Calculated properties

crystal	case	functional	remark	result
m-ZrO2(-111) hydroxylated with 4.5 bridging OH nm⁻²	reaction O-H* + Hf(MeCp)2Me2 → O-Hf(MeCp)2Me* + CH4 (Hf(MeCp)2Me2 = dimethylbis(methylcyclopentadienyl)hafnium), 1.33 nm² cell	r²SCAN+rVV10	this method missed its lab check on barriers; a lower path may exist	activation barrier from the adsorbed state 0.48 eV; apparent activation energy relative to the separated reactants -0.64 eV
otherwise H-passivated Ge(001)-2×1 surface	reaction SbH3(g) → SbH2* + H* (dissociative adsorption) at the two atoms of one dimer (bare Ge and bare Ge), 2.56 nm² cell	HSE06-D3(BJ)//r²SCAN+rVV10 with a ωB97M-V cluster correction	r2SCAN+rVV10 missed its lab check on barriers	activation energy from the adsorbed state 0.76 eV; TS energy vs. separated reactants -0.11 eV; Ea,rev 2.12 eV
otherwise Cl-covered Si(001)-2×1	reaction C2H4(g) → C2H4* (addition to dangling bonds; one C atom bonds to each site) at the two atoms of one dimer (bare Ge and bare Ge), 2.36 nm² cell	ωB97M-V//r²SCAN+rVV10	r2SCAN+rVV10 missed its lab check on barriers	activation energy from the adsorbed state 0.52 eV; TS energy vs. separated reactants -0.53 eV; Ea,rev 1.23 eV
otherwise clean Si(001)-2×1 with one Sn atom replacing the atom at the nearest equivalent top site not bonded to the site	reaction H* + H* → H2(g) (recombinative desorption) at the two atoms of one dimer (Si-H and Si-H), 2.36 nm² cell	rev-vdW-DF2//r²SCAN+rVV10	r2SCAN+rVV10 missed its lab check on barriers	activation energy barrier (Ea) 2.30 eV; reverse activation energy from the adsorbed products 0.61 eV
β-Si3N4(0001) with 6.0 surface NH2 and 6.0 surface NH species per square nanometre	reaction N-HfCl2(NH2)* + NH3 → N-HfCl(NH2)2* + HCl (co-reactant's ligand exchange; following N-H* + HfCl4 → N-HfCl3* + HCl and then N-HfCl3* + NH3 → N-HfCl2(NH2)* + HCl; the grafted Hf is bonded to one N and three NH2 of the surface), 1.50 nm² cell	RPBE//r²SCAN+rVV10	r2SCAN+rVV10 missed its lab check on barriers	ΔE‡ (from an intermediate) 1.10 eV; TS energy vs. separated reactants 0.85 eV; reverse activation energy from the adsorbed products 0.92 eV; overall kinetic barrier for reaction and desorption (largest cumulative climb between any state and a later one) 1.51 eV
clean MgO(100)	etch step HCl(g) → Cl (on 1 Mg) + H (on 1 O) (HCl splitting its H-Cl bond, starting over Mg and O), 1.41 nm² cell	r²SCAN+rVV10	not checked against measurements; no saddle was found	energy barrier measured from the path's initial state 0.00 eV
a-SiO2 surface, OH coverage 4.1 nm⁻²	etch step (*O)2Si(OH)2 + HF(g) + H2O(g) → (*O)2SiF(OH) + H2O(g) + H2O(g) (HF replacing OH, with H2O as the proton's relay), at a site where one Si atom starts bonded to O at 1.60, O at 1.63, O at 1.64, O at 1.64 Å, 1.45 nm² cell	rev-vdW-DF2//r²SCAN+rVV10	r2SCAN+rVV10 missed its lab check on barriers; one patch of a glass that a learned potential made; one site of one small amorphous model; the surface is metastable, as it has a lower form	activation energy from the adsorbed state 0.68 eV; ETS relative to the separated reactants -0.69 eV; reverse activation energy from the adsorbed products 0.23 eV; overall barrier height with desorption, max(Ej − Ei) for state j after state i 1.23 eV
bare cobalt(0001)	reaction CoCp2 → C10H9Co* + H* (by C-H scission; CoCp2 = bis(cyclopentadienyl)cobalt) at a full inhibitor layer of aniline (bound by aniline → C6H6N* + ½ H2; 2.0 per nm²), 1.47 nm² cell	rev-vdW-DF2//r²SCAN+rVV10	not checked against measurements; an unconfirmed saddle; its electronic state is in doubt; the inhibitors move aside, over an unknown barrier	activation barrier from the adsorbed state 0.94 eV